Computed values

DD-PBE0 on HSE06 geometries gives Ir on Al's site in alpha-Al2O3 (R-3c) (charge -2, spin 1, about C3 symmetry, nucleus: O with 4 Al at 1.80 to 2.08 Å, 4.25 Å from the atom with the most spin, mean of 3 alike) (remark: this charge is never the stable one) a ¹⁷O isotropic hyperfine coupling constant of -2.08 MHz, a uniaxial hyperfine constant b of the oxygen-17 nucleus (A∥ = a + 2b) of -0.27 MHz, a ¹⁷O quadrupolar coupling constant C<sub>Q</sub> of -2.26 MHz and an integrated spin magnetization in the atom's Voronoi volume of 0.003 electrons.
r2SCAN on HSE06 geometries predicts that N substituting for O complexed with F substituting for O in HfO<sub>2</sub> (Pca2<sub>1</sub>) (charge +1, spin 1/2, on the O site with 3 Hf at a mean 2.10 Å and the O site with 3 Hf at a mean 2.10 Å, about C1 symmetry, nucleus: O with 3 Hf at 2.03 to 2.17 Å, 2.63 Å from the atom with the most spin) (remark: the electron may be partly the host's own; in a test radical the isotropic part was over 25% off the all-electron value) has a ¹⁷O isotropic hyperfine coupling constant of -18.8 MHz and a uniaxial hyperfine constant b of the oxygen-17 nucleus (A∥ = a + 2b) of -8.75 MHz.
r2SCAN on HSE06 geometries gives Nb substituting for Zr complexed with Cl substituting for O in m-ZrO<sub>2</sub> (charge -1, spin 1/2, on the O site with 3 Zr at a mean 2.09 Å, about C1 symmetry, nucleus: O with 3 Zr at 2.05 to 2.16 Å, 3.42 Å from the atom with the most spin) (remark: in a test radical the isotropic part was over 25% off the all-electron value) a ¹⁷O isotropic hyperfine coupling constant of -5.26 MHz and a uniaxial hyperfine constant b of the oxygen-17 nucleus (A∥ = a + 2b) of -1.97 MHz.
r2SCAN on HSE06 geometries predicts that Sc substituting for Hf complexed with F substituting for O in HfZrO<sub>4</sub> (Pc) (polar orthorhombic phase, Hf and Zr in alternate (001) planes, charge +1, spin 1/2, on the O site with 2 Hf and 1 Zr at a mean 2.11 Å, about C1 symmetry, nucleus: O with 2 Zr at 2.16 to 2.27 Å and 1 Sc at 2.25 Å, with the most spin) (remark: a lower, rearranged state exists; in a test radical the isotropic part was over 25% off the all-electron value) has a ¹⁷O isotropic hyperfine coupling constant of -86.3 MHz and a uniaxial hyperfine constant b of the oxygen-17 nucleus (A∥ = a + 2b) of -108 MHz.
DD-PBE0 on HSE06 geometries predicts that Ir on Si's site in α-quartz SiO2 (P3221) (charge -2, spin 1/2, about C1 symmetry, nucleus: O with 2 Si at 1.59 to 1.64 Å, 4.35 Å from the atom with the most spin) has a ¹⁷O isotropic hyperfine coupling constant of -1.78 MHz, a uniaxial hyperfine constant b of the oxygen-17 nucleus (A∥ = a + 2b) of -0.38 MHz, a ¹⁷O quadrupolar coupling constant C<sub>Q</sub> of -5.18 MHz and an integrated spin magnetization in the atom's Voronoi volume of 0.002 electrons.